DFT results

crystal, symmetry, system, theory, remark, result
ordered Cs1.5Rb0.5Te, "P-4m2, tetragonal", -, r²SCAN, -, lattice constant a 6.273 Å; lattice constant c 8.868 Å; density 3.519 g/cm³; mean distance to the nearest neighbour 3.830 Å; shortest distance from Rb to its first shell of neighbours 3.809 Å; longest distance from Rb to its first shell of neighbours 3.809 Å
CaTiO3, Imma, on the lattice of CaSnO3, HSE, -, mean distance to the nearest neighbour 2.104 Å; mean distance from the Ti site to its 6 nearest neighbours 2.012 Å
cobalt metaborate (CoB2O4), "C2/c, monoclinic", -, PBEsol+U, not the ground state, largest spin moment on one atom 2.749 μB
TiPt2S2Se4, "P3m1, trigonal", (0001) plane strained biaxially by -0.5%, DFT-LDA, -, "density of states within about 0.2 eV of the Fermi level 0.289 states/eV per atom; energy relative to the unstrained cell 0.489 meV/atom; mean in-plane stress, positive in tension -0.868 GPa"
Zr3FeZn2, "P4/mmm, tetragonal", -, r²SCAN+rVV10, -, formation energy -0.24 eV per atom
W2SnSe5Te, "Cm, monoclinic", -, optB88-vdW, -, density of states within about 0.4 eV of the Fermi level 0.359 states/eV per atom
KNaHOCl, "Pm, monoclinic", -, r²SCAN, -, highest zone-centre vibration of the computed cell 3785 cm⁻¹; energy of mixing from K2HOCl and Na2HOCl in the P21/m structure 9.826 meV/atom
MgCd3Se2Te2, Cmm2, -, HSE, -, theoretical smallest direct gap 1.738 eV
CaPtF, "R-3m, rhombohedral", -, r²SCAN, -, volume 18.8 Å³ per atom
LaCoSi2, "Cmcm, orthorhombic", -, SevenNet-0 (machine-learned potential), -, lowest optical phonon at the zone centre (negative if imaginary) 74.92 cm⁻¹
Cu4TiTe4, "I-42m, tetragonal", uniaxial [110] strain of -0.75%, HISS+SOC, -, theoretical band gap 1.54 eV
Ba3Lu2O6, "I4/mmm, tetragonal", -, DSH, -, theoretical smallest direct gap 5.398 eV
Pb2SnSSe2, P-3m1, -, GGA-PBEsol, -, formation energy -0.51 eV per atom
Ti2NbWN2, "P4mm, tetragonal", -, DFT-LDA, -, density of states within about 0.2 eV of the Fermi level 0.814 states/eV per atom
AgCuHgPbSe4, I-4, -, GGA-PBEsol, -, bulk modulus 55 GPa
CsRbH4N2, "Pm, monoclinic", (001) plane strained biaxially by +1.5%, DD-r²SCANH, -, theoretical smallest direct gap 5.249 eV
KRhTe2, "P-3m1, trigonal", -, GGA-PBEsol, -, elastic Debye temperature 225.7 K
LaYAuPd, F-43m, -, r²SCAN, -, density 9.134 g/cm³; mean distance to the nearest neighbour 3.154 Å; lattice constant a 7.283 Å; mean distance from the Au site to its 8 nearest neighbours 3.154 Å
Ca2TeF2, "I4/mmm, tetragonal", -, MS2, -, theoretical smallest direct gap 2.840 eV
ordered WS1.25Se0.75, "P3m1, trigonal", -, rVV10, -, lattice constant a 3.263 Å; lattice constant c 25.50 Å; density 7.999 g/cm³; mean distance to the nearest neighbour 2.486 Å
CeScSi, I4/mmm, -1% biaxial strain in the (001) plane, SevenNet-0 (machine-learned potential), without LO-TO splitting, highest zone-center phonon 222 cm⁻¹
RbNaMg2Sb2, "P4mm, tetragonal", -, SG4, -, formation energy -0.48 eV per atom
θ-alumina, -, "(001) biaxial strain, ε∥ = +2%, ε⊥ = 0", r²SCAN, -, mean distance to the nearest neighbour 1.801 Å; shortest distance from Al to its first shell of neighbours 1.764 Å; longest distance from Al to its first shell of neighbours 2.035 Å
boron monoselenide (BSe), "R-3m, rhombohedral", -, DFT-LDA, -, volume 15.8 Å³ per atom